DFT results

r2SCAN+rVV10 predicts that Ag3 Cl6 I2 Th1 (C2/m) has a net magnetization of 0.0 μB per atom.
DFT (r2SCAN) gives TiAu2Zn3 (C2/m) a net magnetization of 0.0 μB per atom.
r2SCAN+rVV10 gives La2 Se5 U1 (Pnma) a net magnetization of 0.0 μB per atom.
r2SCAN+rVV10 predicts that Ce3 Li1 Rb4 Se8 (R-3m) has a net magnetization of 0.1 μB per atom.
DFT (r2SCAN) predicts that Rb3Cu2ZnF9 (P-3m1) has a net magnetization of 0.1 μB per atom.
r2SCAN+U+rVV10 predicts that CsPbCoCl5 (C2/c) has a net magnetization of 0.0 μB per atom.
r2SCAN+U predicts that Al1 B2 Fe1 O6 (R-3) has a net magnetization of 0.0 μB per atom.
r2SCAN+rVV10 gives Ce1 Li1 Te2 (R-3m) a net magnetization of 0.0 μB per atom.
DFT (r2SCAN) gives Co1 La1 Sc2 (C2/m) a net magnetization of 0.0 μB per atom.
DFT (r2SCAN) gives Ni2AuZn (P4/mmm) a net magnetization of 0.2 μB per atom.
r2SCAN+U+rVV10 predicts that Br6 Cr1 In2 Sr1 (P-1) has a net magnetization of 0.4 μB per atom.
DFT (r2SCAN) predicts that Ba1 Ca2 Sr10 (Fmmm) has a net magnetization of 0.0 μB per atom.
r2SCAN+U gives As1 Mn1 O8 Y2 (I-4m2) a net magnetization of 0.0 μB per atom.
r2SCAN+U gives Br2 Cs2 Mn1 O6 V2 (Cmm2) a net magnetization of 0.0 μB per atom.
DFT (r2SCAN) predicts that C1 Co2 Ga1 Y1 (Cmcm) has a net magnetization of 0.0 μB per atom.
r2SCAN+U+rVV10 predicts that Br2 Cl5 Mn2 Rb3 (I4/mmm) has a net magnetization of 0.0 μB per atom.
DFT (r2SCAN) predicts that Fe1 Ru1 V6 (Cmmm) has a net magnetization of 0.0 μB per atom.
r2SCAN+rVV10 gives C24H26Cl2CoN4O16 (P-1) a net magnetization of 0.0 μB per atom.
r2SCAN+U gives K1 Mn1 O8 P2 (P-1) a net magnetization of 0.2 μB per atom.
DFT (r2SCAN) predicts that Rb3CuCd2F9 (C2/m) has a net magnetization of 0.0 μB per atom.
r2SCAN+U gives Mn1 O7 Sn1 Sr3 (I4mm) a net magnetization of 0.0 μB per atom.
r2SCAN+rVV10 gives Co1 Hf1 Te2 (Cmce) a net magnetization of 0.0 μB per atom.
r2SCAN+U gives Cs3 Cu1 F9 Hg2 (C2/m) a net magnetization of 0.0 μB per atom.
r2SCAN+rVV10 predicts that Ce2 Cs3 Te6 Th1 (C2/m) has a net magnetization of 0.0 μB per atom.